First-principles data

1. P2Te4O13 in P21/c: r2SCAN+rVV10 first-order pressure coefficient of the electronic gap 60.8 meV/GPa, calculated volume deformation potential of the band gap aV -3.06 eV, calculated volume deformation potential of the minimum direct band gap -3.06 eV, bulk modulus 50.3 GPa
2. Hf2PdAl in P4/nmm: r2SCAN optical absorption per unit volume of a small spherical particle in water between 400 and 700 nm 17 μm²/μm³, optical absorption per unit volume of a small spherical particle in water between 700 and 1350 nm 5.7 μm²/μm³
3. Ca2SiTe4 in Pnma: HSE06 calculated smallest direct gap 2.20 eV, calculated energy gap including spin-orbit interaction 1.89 eV, calculated spin-orbit-corrected direct band-gap energy 1.92 eV
4. Sc12C5N in C2/m: r2SCAN bulk modulus K 87 GPa
5. CrFe2Pt8 in C2/m: r2SCAN magnetic moment at the Cr site -3.20 μ_B, magnetic moment at the Fe site 3.43 μ_B
6. Sc4Mg3Al in P4/mmm: r2SCAN bulk modulus K 57 GPa
7. BaSnS3 in Cmcm: r2SCAN+rVV10 shifted to the HSE06 gap calculated onset–gap separation (E_onset − E_gap) 0.40 eV, direct absorption edge (α = 10 μm⁻¹) 2.50 eV, direct-transition absorption coefficient α(589 nm) 3.6 per μm, photovoltaic efficiency limit of a 0.5 μm film from direct optical transitions 20.9 %
8. CsRbAg2Br4 in P4/mmm: r2SCAN+rVV10 nearest-neighbour Ag–Br distance 2.78 Å, nearest-neighbour Rb–Br distance 3.41 Å, nearest-neighbour Cs–Br distance 3.65 Å
9. C4H5CdN2O4P in P21/c: r2SCAN+rVV10 shear modulus of elasticity 13.4 GPa, E 34.5 GPa, negative ratio of transverse to axial strain 0.29, mass density 2.65 g/cm³, bulk modulus 25.7 GPa, universal elastic anisotropy (AU) 0.99
10. La8Co3Pt2 in C2/m: r2SCAN magnetization M 0.00 Bohr magnetons per atom
11. RbCaAlTe3 in Cmcm: r2SCAN+rVV10 shifted to the HSE06 gap index of refraction for a-polarized light (589 nm) 2.52, real part of the refractive index for E ∥ b at 589 nm 2.45, nc(589 nm) 2.54
12. Rh(SH)S in R3m: r2SCAN+rVV10 shifted to the HSE06 gap calculated onset–gap separation (E_onset − E_gap) 0.21 eV, direct absorption edge (α = 10 μm⁻¹) 2.74 eV, direct-transition absorption coefficient α(589 nm) 0.00 per μm, photovoltaic efficiency limit of a 0.5 μm film from direct optical transitions 12.4 %
13. CPO2NF2 in I-4: r2SCAN+rVV10 absolute value of eQV_zz/h at the nitrogen nucleus 3.04 MHz, frequency of the uppermost N NQR line 2.52 MHz
14. CuCoBrCl3 in P1: r2SCAN+U+rVV10 shifted to the HSE06 gap calculated onset–gap separation (E_onset − E_gap) 0.05 eV, direct absorption edge (α = 10 μm⁻¹) 2.35 eV, direct-transition absorption coefficient α(589 nm) 0.00 per μm, photovoltaic efficiency limit of a 0.5 μm film from direct optical transitions 17.3 %
15. VFe14Si in Cmmm: r2SCAN magnetization 2.08 T, electron spin polarisation at εF -37 %
16. La2CoGeO6 in P21/c: r2SCAN+U average Bader volume per La atom 17.3 Å3, average Bader volume per Co atom 8.6 Å3, average Bader volume per Ge atom 6.0 Å3, average Bader volume per O atom 11.8 Å3